Relaxed structures from a DFT study of interstitial C near the interface of SiO2 on 4H-SiC(1-100)

They can include metastable forms and reference structures, such as a clean host or a free molecule. Learned potentials proposed many of the starting structures, and made any amorphous part.

A periodic cell (C81H4O69Si112), relaxed in r2SCAN:
266
Lattice="12.3112 0 0 0 10.0772 0 -0.1149 0.7693 25.09" pbc="T T T"
H 3.037 10.017 0.141
Si 4.535 5.239 0.188
Si 7.634 5.184 0.209
C 4.613 7.143 0.18
C 7.776 7.084 0.192
C 1.496 7.179 0.239
Si 1.475 5.293 0.323
Si 10.766 5.151 0.363
C 10.754 7.042 0.381
Si 6.168 7.781 1.035
Si 3.033 2.8 1.112
C 9.168 4.552 1.135
C 6.107 4.662 1.129
Si 3.07 7.76 1.121
C 6.19 9.718 1.05
Si 0.007 2.66 1.166
Si 9.206 2.708 1.231
Si 6.151 2.786 1.207
C -0.004 4.544 1.199
C 3.033 4.675 1.195
Si 9.229 7.77 1.198
Si 12.296 7.767 1.186
C 3.066 9.636 1.173
C 12.262 9.645 1.192
C 9.223 9.665 1.171
Si 1.524 0.203 2.038
Si 4.616 0.235 1.973
C 1.548 2.093 2.037
C 4.565 2.127 1.99
Si 7.684 0.222 2.054
Si 10.75 0.198 2.095
C 7.678 2.105 2.101
C 10.763 2.091 2.072
Si 9.193 5.229 2.925
Si 6.13 5.277 2.902
C -0.013 7.116 2.947
C 9.217 7.127 2.949
C 3.066 7.155 2.916
C 6.163 7.176 2.858
Si 12.294 5.215 2.962
Si 3.057 5.265 2.952
Si 1.53 2.722 3.818
Si 4.587 2.737 3.794
Si 7.675 2.732 3.849
Si 10.757 2.72 3.839
C 4.601 4.629 3.812
C 7.66 4.623 3.819
C 10.739 4.607 3.826
Si 10.76 7.748 3.838
Si 1.527 7.762 3.825
Si 4.613 7.785 3.778
Si 7.679 7.769 3.813
C 1.519 9.65 3.819
C 4.615 9.672 3.772
C 7.68 9.652 3.821
C 1.524 4.612 3.85
C 10.752 9.637 3.852
Si -0.014 0.2 4.722
Si 3.068 0.206 4.687
Si 6.138 0.211 4.694
Si 9.215 0.205 4.727
C -0.014 2.097 4.713
C 3.062 2.101 4.7
C 6.126 2.104 4.692
C 9.221 2.101 4.732
Si 1.516 5.242 5.623
Si 4.598 5.248 5.588
Si 7.673 5.248 5.598
Si 10.746 5.241 5.606
C 1.522 7.136 5.61
C 4.608 7.147 5.569
C 7.678 7.142 5.59
C 10.755 7.132 5.612
Si -0.025 2.722 6.489
Si 3.055 2.723 6.475
Si 6.133 2.724 6.464
Si 9.222 2.724 6.504
C 3.062 4.613 6.501
C 6.13 4.612 6.471
C 9.214 4.613 6.495
C 12.278 4.611 6.505
Si -0.022 7.757 6.505
Si 3.068 7.76 6.482
Si 6.142 7.765 6.473
Si 9.216 7.762 6.493
C -0.02 9.646 6.498
C 3.061 9.649 6.472
C 9.22 9.65 6.499
C 6.141 9.652 6.472
C 4.598 2.095 7.332
C 1.508 2.095 7.362
C 7.673 2.097 7.359
C 10.762 2.103 7.406
Si 1.518 10.277 7.374
Si 4.6 10.277 7.354
Si 7.679 10.28 7.371
Si 10.759 10.282 7.397
Si 6.129 5.24 8.241
C 6.15 7.133 8.245
Si 3.061 5.237 8.288
Si 9.215 5.243 8.274
Si 12.268 5.239 8.29
C -0.032 7.132 8.292
C 3.068 7.132 8.271
C 9.217 7.137 8.272
Si 1.494 2.71 9.134
Si 4.6 2.717 9.087
Si 7.67 2.721 9.13
C 7.661 4.609 9.107
Si 4.628 7.745 9.146
C 4.603 9.63 9.123
C 7.686 9.647 9.146
Si 10.759 2.726 9.196
C 1.496 4.601 9.158
C 4.614 4.607 9.175
C 10.734 4.618 9.221
Si 1.52 7.755 9.158
Si 7.681 7.762 9.155
Si 10.736 7.761 9.189
C 1.509 9.642 9.157
C 10.761 9.65 9.178
C 3.059 2.058 9.92
C 6.115 2.082 9.967
C 9.202 2.091 10.031
Si 3.066 10.238 10.014
Si 6.135 10.275 10
C -0.008 2.109 10.117
Si -0.018 10.282 10.089
Si 9.221 10.285 10.053
Si 1.487 5.244 10.927
Si 7.651 5.245 10.855
C 1.522 7.136 10.938
C 4.668 7.123 10.933
C 7.684 7.143 10.941
Si 4.651 5.229 10.99
Si 10.722 5.267 11.03
C 10.716 7.16 11
Si 3.039 2.707 11.619
Si 6.071 2.683 11.722
Si 9.213 2.693 11.806
C 3.037 4.595 11.754
C 9.124 4.57 11.787
Si 3.114 7.704 11.782
Si -0.026 7.772 11.817
Si 6.176 7.809 11.836
C 3.076 9.576 11.8
C 6.141 9.682 11.768
C 9.223 9.701 11.844
Si -0.012 2.762 11.936
C 6.21 4.557 11.868
C -0.043 4.658 11.94
Si 9.178 7.825 11.882
C -0.018 9.634 11.888
C 4.518 2.095 12.599
C 7.606 2.12 12.641
C 1.613 2.055 12.655
C 10.738 2.093 12.727
Si 1.569 10.228 12.696
Si 4.595 10.282 12.66
Si 7.651 10.331 12.685
Si 10.762 10.296 12.8
O 8.699 4.948 13.162
O 3.286 6.928 13.234
O 12.242 7.112 13.321
Si 7.155 4.452 13.534
Si 2.99 5.337 13.463
O 6.382 7.493 13.465
O 8.974 7.564 13.515
Si 0.079 5.514 13.628
H 10.67 2.483 13.753
O 7.309 2.838 13.895
O 2.121 2.528 13.956
Si 3.765 2.774 14.134
H 4.629 9.822 14.063
O 1.562 5.253 14.207
O 1.711 9.724 14.23
O 7.609 9.716 14.199
O 4.003 4.402 14.338
Si 7.653 8.085 14.345
O 10.807 9.82 14.372
O 11.372 5.101 14.813
O 6.646 5.118 14.88
O 4.192 2.057 15.492
O 2.777 7.726 15.716
Si 1.74 8.982 15.663
O 7.639 7.79 15.937
Si 11.169 9.387 15.897
O 0.217 8.491 15.951
O 11.033 3.062 16.42
Si 11.321 4.657 16.369
Si 6.091 5.14 16.395
O 5.05 6.384 16.46
O 9.934 8.657 16.614
O 11.514 0.583 16.812
Si 3.958 7.503 16.817
O 2.255 10.065 16.77
Si 4.184 2.811 16.925
O 5.474 3.756 16.963
O 2.944 3.839 17.088
O 0.434 4.91 17.137
O 10.097 5.383 17.116
O 4.602 8.997 17.092
O 7.391 5.251 17.299
Si 8.489 8.311 17.257
Si 11.694 2.011 17.461
O 0.931 2.403 17.72
Si 3.57 10.117 17.733
Si 1.523 3.91 17.834
O 4.151 1.543 17.941
Si 8.774 5.485 18.045
O 7.733 9.574 17.997
O 3.189 7.077 18.186
O 8.678 7.102 18.359
O 11.012 2.137 18.914
O 8.842 4.313 19.189
O 3.187 9.55 19.206
O 1.801 4.327 19.367
Si 3.328 7.961 19.54
Si 7.988 10.131 19.537
O 9.574 9.752 19.618
O 7.856 1.715 19.829
O 4.842 7.689 20.042
Si 8.541 3.178 20.35
O 11.707 8.133 20.301
Si 11.281 2.128 20.514
O 2.102 7.554 20.491
O 7 9.218 20.522
Si 10.683 9.34 20.717
Si 1.184 4.329 20.861
O 0.191 3.06 20.997
O 0.355 5.719 21.048
Si 6.107 7.908 21.022
O 11.555 10.682 21.006
O 9.901 2.723 21.106
O 6.996 6.549 21.147
Si 0.605 7.322 21.058
O 7.798 4.088 21.509
O 2.405 4.164 21.94
O 9.703 8.934 21.93
Si 7.816 5.582 22.176
O 9.243 6.386 22.379
O 5.411 7.934 22.482
O 0.572 7.9 22.558
Si 9.377 7.869 23.064
O 2.932 8.834 23.088
Si 2.686 4.555 23.485
Si 4.465 8.642 23.56
Si 1.401 8.755 23.634
O 5.125 10.123 23.557
O 5.702 2.37 23.738
O 7.306 5.447 23.736
O 3.942 5.592 23.727
O 0.823 10.296 23.688
O 7.777 0.826 23.783
O 10.558 0.887 23.879
O 1.364 5.41 23.917
O 7.982 8.225 23.874
H 10.718 5.497 24.046
O 10.637 8.135 24.055
Si 6.246 0.87 24.324
C 5.547 3.368 24.514
Si 12.041 1.043 24.564
Si 9.141 1.202 24.596
O 2.797 3.294 24.553
O -0.063 2.665 24.774
O 9.061 2.822 24.816

A periodic cell (C81H4O69Si112, charge +1, net moment 1 μB), relaxed in r2SCAN:
266
Lattice="12.3112 0 0 0 10.0772 0 -0.1149 0.7693 25.09" pbc="T T T"
Si 4.484 5.286 0.204
C 7.757 7.058 0.219
C 1.493 7.175 0.242
C 4.611 7.184 0.161
H 3.041 10.025 0.179
Si 1.462 5.285 0.328
Si 10.753 5.144 0.362
Si 7.633 5.18 0.355
C 10.74 7.034 0.379
Si 3.023 2.775 1.13
C 6.05 4.551 1.073
Si 3.053 7.76 1.139
Si 6.15 7.762 1.081
Si 12.295 2.644 1.167
Si 6.087 2.655 1.183
C 9.168 4.522 1.16
C 12.288 4.532 1.19
C 3.017 4.668 1.206
Si 9.223 7.759 1.217
Si 12.287 7.757 1.191
C 3.044 9.625 1.203
C 6.168 9.632 1.183
C 9.194 9.648 1.19
C 12.237 9.633 1.198
Si 9.183 2.671 1.251
Si 4.587 0.19 2.041
C 1.526 2.082 2.038
C 4.54 2.089 2.026
Si 1.5 0.189 2.052
Si 7.665 0.175 2.111
Si 10.731 0.177 2.109
C 7.633 2.073 2.092
C 10.743 2.071 2.08
Si 6.099 5.208 2.915
C 3.054 7.133 2.925
C 6.148 7.102 2.868
C 12.285 7.097 2.948
Si 3.036 5.246 2.968
Si 9.185 5.21 2.961
Si 12.28 5.198 2.966
C 9.206 7.102 2.958
Si 1.512 2.701 3.829
Si 4.564 2.7 3.82
Si 10.742 2.694 3.85
C 4.576 4.59 3.822
C 7.642 4.585 3.816
C 10.729 4.583 3.832
Si 1.514 7.743 3.835
Si 4.599 7.746 3.8
Si 7.663 7.729 3.831
C 1.501 9.63 3.827
C 4.595 9.632 3.816
Si 7.651 2.695 3.854
C 1.506 4.59 3.854
Si 10.752 7.729 3.851
C 7.669 9.615 3.859
C 10.737 9.615 3.861
Si 3.046 0.178 4.713
Si 6.123 0.18 4.724
Si 9.205 0.175 4.749
Si 12.282 0.179 4.734
C 3.04 2.074 4.712
C 6.109 2.074 4.704
C 9.201 2.072 4.729
C 12.281 2.076 4.718
Si 1.504 5.222 5.631
Si 4.586 5.222 5.602
Si 7.658 5.221 5.608
Si 10.737 5.221 5.617
C 1.512 7.116 5.614
C 4.598 7.118 5.581
C 7.668 7.111 5.599
C 10.747 7.111 5.617
Si 3.041 2.7 6.486
Si 6.123 2.699 6.476
Si 9.209 2.7 6.508
Si 12.276 2.702 6.497
C 3.051 4.591 6.503
C 6.119 4.586 6.476
C 9.203 4.59 6.493
C 12.268 4.591 6.508
Si -0.029 7.739 6.513
Si 3.059 7.738 6.494
Si 6.133 7.741 6.486
Si 9.209 7.739 6.503
C -0.03 9.626 6.504
C 3.047 9.626 6.486
C 6.131 9.627 6.489
C 9.213 9.627 6.512
C 4.587 2.074 7.338
C 1.496 2.075 7.366
C 7.663 2.076 7.364
C 10.75 2.084 7.405
Si 1.508 10.259 7.384
Si 4.589 10.256 7.366
Si 7.671 10.26 7.384
Si 10.751 10.263 7.406
Si 6.124 5.222 8.248
Si 3.058 5.22 8.291
Si 9.209 5.225 8.277
Si 12.264 5.223 8.294
C -0.034 7.116 8.294
C 3.065 7.114 8.275
C 6.147 7.113 8.251
C 9.213 7.118 8.275
Si 1.49 2.695 9.138
Si 4.595 2.702 9.093
Si 7.665 2.706 9.136
C 7.658 4.593 9.109
C 4.599 9.614 9.129
Si 10.753 2.711 9.198
C 1.495 4.585 9.152
C 4.611 4.591 9.174
C 10.729 4.603 9.218
Si 1.518 7.742 9.162
Si 4.625 7.73 9.151
Si 7.678 7.746 9.161
Si 10.734 7.747 9.191
C 1.505 9.627 9.159
C 7.681 9.631 9.152
C 10.757 9.635 9.18
C 3.055 2.046 9.922
C 6.112 2.069 9.971
C 9.198 2.079 10.032
Si 3.064 10.226 10.015
Si 6.131 10.262 10.006
C -0.012 2.095 10.113
Si -0.02 10.269 10.086
Si 9.218 10.273 10.053
Si 1.496 5.234 10.917
Si 7.652 5.234 10.858
C 1.527 7.125 10.937
C 4.67 7.112 10.933
C 7.686 7.132 10.942
Si 4.655 5.219 10.989
Si 10.725 5.258 11.026
C 10.719 7.15 10.996
Si 3.043 2.7 11.621
Si 6.072 2.676 11.727
C 3.044 4.588 11.749
Si 9.214 2.687 11.807
C 9.128 4.563 11.788
Si 3.118 7.699 11.781
Si -0.023 7.763 11.814
Si 6.179 7.8 11.837
C 3.08 9.569 11.796
C 6.142 9.674 11.773
C 9.223 9.693 11.839
Si -0.008 2.754 11.93
C 6.212 4.55 11.869
C -0.029 4.647 11.911
Si 9.183 7.816 11.876
C -0.014 9.626 11.876
C 4.52 2.088 12.602
C 7.608 2.116 12.645
C 1.617 2.051 12.654
C 10.742 2.087 12.719
Si 1.571 10.224 12.681
Si 4.594 10.275 12.662
Si 7.654 10.328 12.683
Si 10.768 10.292 12.78
O 8.7 4.943 13.16
O 3.299 6.931 13.236
O 12.247 7.097 13.314
Si 7.157 4.45 13.537
Si 3.009 5.339 13.454
O 6.39 7.485 13.464
O 8.986 7.555 13.507
Si 0.107 5.495 13.585
H 10.675 2.473 13.746
O 7.309 2.836 13.898
O 2.127 2.519 13.958
Si 3.771 2.775 14.135
H 4.624 9.816 14.067
O 1.58 5.251 14.192
O 1.716 9.708 14.206
O 7.618 9.711 14.196
O 4.02 4.404 14.329
Si 7.667 8.08 14.33
O 10.83 9.81 14.343
O 11.403 5.003 14.727
O 6.657 5.129 14.883
O 4.204 2.092 15.508
O 2.808 7.761 15.741
Si 1.763 9.007 15.652
O 7.675 7.793 15.923
Si 11.209 9.423 15.869
O 0.245 8.516 15.962
Si 11.339 4.703 16.309
Si 6.107 5.182 16.397
O 10.974 3.139 16.509
O 5.084 6.441 16.48
O 9.973 8.72 16.6
O 11.557 0.656 16.73
O 2.274 10.136 16.712
Si 3.986 7.553 16.845
Si 4.189 2.87 16.929
O 10.121 5.576 16.89
O 5.485 3.808 16.983
O 2.957 3.911 17.085
O 0.439 4.972 17.099
O 4.607 9.057 17.135
Si 8.528 8.363 17.21
O 7.412 5.291 17.305
Si 11.712 2.051 17.449
O 0.941 2.472 17.687
Si 3.551 10.191 17.715
Si 1.526 3.979 17.809
Si 8.859 5.576 17.891
O 7.774 9.645 17.912
O 4.141 1.609 17.954
O 3.227 7.123 18.222
O 8.726 7.161 18.321
O 11.069 2.07 18.927
O 9.125 4.35 18.947
O 3.078 9.638 19.17
O 1.781 4.384 19.356
Si 8.011 10.265 19.414
Si 3.256 8.067 19.538
O 7.935 1.857 19.602
O 9.562 9.811 19.62
Si 8.674 3.272 20.09
O 4.748 7.894 20.141
O 11.623 8.154 20.39
O 6.939 9.494 20.419
Si 11.304 2.15 20.523
O 2.024 7.628 20.46
Si 10.629 9.398 20.756
Si 1.191 4.359 20.856
O 9.911 2.813 21.033
O 0.214 3.076 21.007
O 7.01 6.873 20.984
Si 6.069 8.222 20.985
O 7.856 4.327 21.082
O 0.348 5.739 21.071
Si 0.564 7.347 21.081
O 11.515 10.72 21.083
Si 7.923 5.796 21.729
O 2.419 4.176 21.938
O 9.606 9.041 21.961
O 9.292 6.482 22.252
O 5.524 8.315 22.51
O 0.599 7.892 22.592
Si 9.368 7.929 23.066
O 2.944 8.93 23.106
O 6.268 4.548 23.284
Si 2.692 4.517 23.494
C 7.13 5.32 23.483
Si 1.41 8.782 23.647
Si 4.484 8.894 23.602
O 0.78 10.3 23.694
O 4.979 10.456 23.738
O 3.998 5.491 23.772
O 7.65 0.859 23.876
O 10.495 0.879 23.902
O 1.389 5.391 23.927
O 7.96 8.131 23.889
H 10.654 5.499 24.037
O 10.628 8.142 24.052
Si 11.992 1.035 24.571
Si 6.173 1.067 24.579
Si 9.071 1.2 24.613
O 2.865 3.271 24.566
O -0.092 2.655 24.773
O 5.954 2.666 24.806
O 9.046 2.829 24.821

A periodic cell (C81H4O69Si112, charge +1, net moment 1 μB), relaxed in r2SCAN:
266
Lattice="12.3112 0 0 0 10.0772 0 -0.1149 0.7693 25.09" pbc="T T T"
H 3.027 10.022 0.137
Si 7.637 5.189 0.204
Si 4.521 5.277 0.22
C 7.77 7.083 0.191
C 1.493 7.183 0.237
C 4.602 7.158 0.174
Si 1.481 5.299 0.326
Si 10.769 5.157 0.35
C 10.749 7.047 0.376
Si 6.164 7.765 1.044
C 6.191 9.704 1.05
Si 3.023 2.802 1.13
C 9.166 4.554 1.123
C 6.093 4.675 1.13
Si 3.055 7.771 1.126
Si 0.005 2.665 1.157
Si 9.206 2.712 1.208
C -0.002 4.548 1.186
C 3.032 4.681 1.204
Si 9.228 7.768 1.2
Si 12.291 7.771 1.184
C 3.06 9.644 1.169
C 9.222 9.666 1.165
C 12.261 9.651 1.185
Si 6.122 2.835 1.277
Si 1.518 0.206 2.041
Si 4.607 0.227 1.975
C 1.543 2.098 2.035
C 4.564 2.126 1.986
Si 7.685 0.214 2.051
Si 10.751 0.199 2.092
C 7.654 2.11 2.061
C 10.755 2.094 2.053
Si 9.192 5.233 2.921
Si 6.122 5.289 2.922
C 9.211 7.129 2.946
C 12.293 7.12 2.942
C 3.06 7.161 2.915
C 6.156 7.179 2.859
Si 12.291 5.22 2.957
Si 3.048 5.273 2.964
Si 1.52 2.728 3.822
Si 4.581 2.742 3.816
Si 7.665 2.738 3.845
Si 10.752 2.724 3.829
C 1.517 4.616 3.848
C 4.594 4.632 3.815
C 7.655 4.625 3.809
C 10.735 4.61 3.816
Si 1.519 7.766 3.829
Si 4.603 7.789 3.785
Si 7.677 7.772 3.816
Si 10.756 7.751 3.839
C 10.748 9.641 3.845
C 1.514 9.654 3.816
C 4.612 9.676 3.767
C 7.675 9.658 3.812
Si -0.02 0.203 4.723
Si 3.06 0.209 4.69
Si 6.134 0.213 4.697
Si 9.213 0.206 4.724
C -0.023 2.101 4.705
C 3.055 2.105 4.695
C 6.123 2.108 4.687
C 9.211 2.103 4.71
Si 1.508 5.247 5.627
Si 10.741 5.245 5.604
Si 4.59 5.254 5.598
Si 7.668 5.253 5.6
C 1.516 7.141 5.607
C 7.672 7.146 5.585
C 10.75 7.135 5.606
C 4.602 7.152 5.566
Si 3.048 2.727 6.479
Si 6.129 2.728 6.469
Si 9.214 2.727 6.498
Si 12.279 2.726 6.488
C 3.055 4.617 6.499
C 6.125 4.616 6.467
C 9.209 4.616 6.486
C 12.271 4.615 6.5
Si -0.028 7.761 6.507
Si 3.061 7.764 6.486
Si 6.137 7.769 6.475
Si 9.212 7.765 6.494
C -0.026 9.649 6.493
C 3.056 9.653 6.468
C 6.136 9.656 6.467
C 9.215 9.654 6.492
C 4.593 2.098 7.327
C 1.501 2.098 7.356
C 7.668 2.1 7.353
C 10.753 2.106 7.395
Si 1.512 10.281 7.376
Si 4.594 10.28 7.355
Si 7.675 10.284 7.372
Si 10.754 10.285 7.397
Si 6.124 5.244 8.244
C 6.145 7.136 8.241
Si 3.054 5.241 8.292
Si 9.211 5.246 8.273
Si 12.262 5.243 8.291
C -0.037 7.136 8.288
C 3.063 7.136 8.268
C 9.212 7.14 8.266
Si 1.488 2.714 9.135
Si 4.595 2.721 9.088
Si 7.665 2.724 9.131
C 7.657 4.612 9.102
Si 4.623 7.749 9.146
C 4.598 9.633 9.119
C 7.681 9.65 9.141
Si 10.752 2.729 9.194
C 1.489 4.604 9.155
C 4.609 4.61 9.171
C 10.728 4.621 9.216
Si 1.514 7.759 9.16
Si 7.676 7.765 9.155
Si 10.731 7.764 9.19
C 1.503 9.646 9.153
C 10.756 9.653 9.174
C 3.053 2.062 9.916
C 6.111 2.085 9.963
C 9.197 2.094 10.026
Si 3.061 10.241 10.014
Si 6.13 10.278 10
C -0.015 2.112 10.111
Si -0.023 10.285 10.09
Si 9.216 10.288 10.053
Si 1.482 5.247 10.93
Si 7.646 5.248 10.855
C 1.517 7.138 10.935
C 4.663 7.125 10.929
C 7.68 7.146 10.937
Si 4.647 5.232 10.991
Si 10.718 5.27 11.03
C 10.711 7.163 10.995
Si 3.034 2.709 11.619
Si 6.066 2.686 11.722
Si 9.208 2.696 11.805
C 3.032 4.597 11.752
C 9.12 4.572 11.783
Si 3.11 7.707 11.781
Si -0.032 7.774 11.817
Si 6.172 7.811 11.834
C 3.072 9.579 11.796
C 6.137 9.685 11.765
C 9.219 9.704 11.842
Si -0.017 2.765 11.937
C 6.206 4.56 11.864
C -0.048 4.66 11.939
Si 9.174 7.828 11.881
C -0.022 9.637 11.886
C 4.513 2.098 12.596
C 7.602 2.122 12.638
C 1.608 2.057 12.653
C 10.733 2.095 12.725
Si 1.565 10.229 12.696
Si 4.59 10.284 12.658
Si 7.646 10.334 12.684
Si 10.758 10.299 12.802
O 8.695 4.951 13.156
O 3.284 6.931 13.231
O 12.234 7.114 13.319
Si 7.152 4.455 13.533
Si 2.988 5.34 13.463
O 6.378 7.494 13.46
O 8.97 7.566 13.511
Si 0.075 5.517 13.632
H 10.665 2.488 13.75
O 7.305 2.841 13.891
O 2.116 2.532 13.952
Si 3.76 2.775 14.133
H 4.626 9.822 14.061
O 1.559 5.257 14.205
O 1.713 9.719 14.227
O 7.604 9.716 14.197
O 4 4.403 14.336
Si 7.648 8.085 14.342
O 10.807 9.825 14.373
O 11.375 5.102 14.822
O 6.643 5.123 14.876
O 4.186 2.055 15.49
O 2.777 7.72 15.72
Si 1.742 8.978 15.662
O 7.635 7.788 15.934
O 0.216 8.491 15.949
Si 11.169 9.386 15.898
O 11.04 3.062 16.431
Si 11.331 4.656 16.378
Si 6.095 5.134 16.394
O 5.052 6.375 16.471
O 9.933 8.654 16.612
O 11.511 0.579 16.822
Si 3.958 7.494 16.82
O 2.258 10.06 16.768
Si 4.191 2.805 16.924
O 5.485 3.746 16.959
O 2.956 3.838 17.099
O 0.444 4.906 17.149
O 10.11 5.384 17.132
O 4.603 8.988 17.099
O 7.401 5.24 17.293
Si 8.488 8.309 17.251
Si 11.703 2.008 17.464
O 0.941 2.396 17.722
Si 3.572 10.113 17.73
Si 1.532 3.902 17.838
O 4.159 1.536 17.94
Si 8.778 5.486 18.044
O 7.732 9.574 17.994
O 3.189 7.07 18.193
O 8.671 7.102 18.359
O 11.03 2.138 18.926
O 8.841 4.322 19.203
O 3.186 9.549 19.208
O 1.81 4.309 19.38
Si 3.321 7.961 19.538
Si 7.992 10.13 19.526
O 9.577 9.747 19.614
O 7.864 1.713 19.835
O 4.829 7.685 20.067
Si 8.551 3.176 20.347
O 11.698 8.114 20.314
Si 11.291 2.122 20.523
O 2.098 7.555 20.499
O 7.004 9.218 20.522
Si 10.68 9.332 20.713
Si 1.201 4.309 20.871
O 0.208 3.041 21.029
Si 6.108 7.914 21.017
O 11.551 10.671 21.018
O 9.91 2.726 21.113
O 0.378 5.701 21.076
Si 0.605 7.308 21.061
O 6.984 6.547 21.164
O 7.795 4.075 21.521
O 9.688 8.929 21.924
O 2.44 4.139 21.952
Si 7.81 5.572 22.173
O 9.231 6.375 22.403
O 5.432 7.972 22.495
O 0.564 7.884 22.567
Si 9.367 7.869 23.059
O 2.924 8.827 23.079
Si 2.737 4.523 23.489
Si 4.453 8.66 23.548
Si 1.391 8.752 23.627
O 5.084 10.171 23.558
O 5.86 2.381 23.727
O 7.284 5.423 23.741
O 0.832 10.299 23.683
O 7.795 0.776 23.769
O 4.082 5.448 23.78
O 10.57 0.901 23.874
O 1.45 5.416 23.921
O 7.965 8.216 23.873
H 10.726 5.503 24.033
O 10.621 8.152 24.055
Si 6.286 0.766 24.336
C 5.779 3.309 24.501
Si 12.054 1.05 24.558
Si 9.154 1.192 24.59
O 2.907 3.271 24.568
O -0.039 2.672 24.764
O 9.023 2.812 24.797
